Calculated properties

Mg2P4PbSi (I-4, #82) by rVV10 → formation energy -0.3 eV per atom